Simulation summary

Formula	Symmetry	Case	Theory	Remark	Result
CuZn2GaS4	I-42m	(001) surface	r2SCAN	-	surface energy 0.77 J/m²
CuRhS<sub>4</sub>Sn	Imma	-	HSE06	-	calculated band gap 1.69 eV
Ca<sub>4</sub>Ga<sub>3</sub>Ge	Pmm2	-	r2SCAN	-	volume 25.9 Å³ per atom
FeGaMn	P6<sub>3</sub>/mmc	-	r2SCAN	-	density 7.50 g/cm³; cohesive energy 3.68 eV/atom; states at Fermi level 0.218 per eV per atom
Sb3Te2	R-3m	(01-12) surface	r2SCAN+rVV10	-	surface energy 0.29 J/m²
Cr3MnAl2	P4mm	no spin	r2SCAN	-	bulk modulus 207 GPa
As<sub>25</sub>Ga<sub>27</sub>N<sub>2</sub> (011)	P1	-	r2SCAN	may be polar	surface energy 0.89 J/m²
Ga3AsTe3	Cm	-	HSE06	-	calculated least direct gap 0.40 eV; calculated band gap with spin-orbit coupling 0.31 eV
Al<sub>16</sub>Cu<sub>15</sub>KS<sub>8</sub>Se<sub>24</sub>	P1	-	B3LYP	-	calculated band gap with spin-orbit coupling 2.61 eV; density 4.13 g/cm³; energy above competing phases 30 meV/atom
Hf3TiO8	I-42m	Sb on Ti's site	the study of a defect (r2SCAN, against HSE06's band edges)	-	defect's formation energy in mid-gap, under the growth that favours it 0.02 eV
MgN<sub>3</sub>Ta<sub>2</sub>	P6<sub>3</sub>/mcm	-	HSE06	-	calculated least direct gap 0.16 eV; calculated band gap with spin-orbit coupling 0.00 eV
tetragonal InTe<sub>2</sub>Tl (321)	-	-	r2SCAN+rVV10	-	surface energy 0.38 J/m²